Q: What does r²SCAN+rVV10 give for KBa4Sb3O in I4/mcm?
A: The shear modulus G is 19 GPa and the Young's modulus of elasticity is 47 GPa.

Task: estimate the r²SCAN result for CuGeAs2 in I-42d, no. 122.
Answer: shear modulus G 20 GPa and Young's modulus of elasticity 54 GPa

Q: What does r²SCAN+rVV10 give for FeSn3Ge8Te12 in P1?
A: The shear modulus G is 21 GPa and the Young's modulus of elasticity is 51 GPa.

Task: estimate the LDA result for Sr2AuGe2 in C2/m, no. 12.
Answer: shear modulus G 29 GPa and Young's modulus of elasticity 69 GPa

Q: What does r²SCAN+rVV10 give for ordered Mg0.4Cd0.6Se in Cmc2_1, no. 36?
A: The shear modulus G is 15 GPa and the Young's modulus of elasticity is 41 GPa.

Task: estimate the r²SCAN result for Ag2SeO4 in Fddd, no. 70.
Answer: shear modulus G 8 GPa and Young's modulus of elasticity 23 GPa

Task: estimate the r²SCAN result for Y3ThO6 in P2_1/m, no. 11.
Answer: shear modulus G 70 GPa and Young's modulus of elasticity 184 GPa

Q: What does r²SCAN+rVV10 give for La3CuSn2 in Pnma, no. 62?
A: The shear modulus G is 32 GPa and the Young's modulus of elasticity is 81 GPa.

Q: What does r²SCAN give for RbCdBr3 in Pnma, no. 62?
A: The shear modulus G is 9 GPa and the Young's modulus of elasticity is 23 GPa.

Task: estimate the r²SCAN+rVV10 result for LaScCu4 in P6/mmm, no. 191.
Answer: shear modulus G 23 GPa and Young's modulus of elasticity 63 GPa

Task: estimate the r²SCAN+rVV10 result for Sr2PdGa in R3m, no. 160.
Answer: shear modulus G 7 GPa and Young's modulus of elasticity 18 GPa

Task: estimate the r²SCAN result for Ca12PtV7O32 in P1, no. 1.
Answer: shear modulus G 29 GPa and Young's modulus of elasticity 78 GPa

Task: estimate the r²SCAN+rVV10 result for Cu2MgIn2S5 in C2221.
Answer: shear modulus G 25 GPa and Young's modulus of elasticity 67 GPa

Q: What does r²SCAN give for Y6Al3O in Cmc2_1, no. 36?
A: The shear modulus G is 29 GPa and the Young's modulus of elasticity is 74 GPa.

Measurements on MgSiO3 (Pnma) find a shear modulus of 184.2 GPa (perovskite (GdFeO3 type), Hill average). Measurements on MgSiO3 (phase not stated) find a Young's modulus of 90 GPa (ceramic).
Task: estimate the r²SCAN result for orthorhombic MgSiO3 perovskite.
Answer: shear modulus G 177 GPa and Young's modulus of elasticity 432 GPa

Task: estimate the r²SCAN+rVV10 result for NbPt3 in Pmmn.
Answer: shear modulus G 96 GPa and Young's modulus of elasticity 258 GPa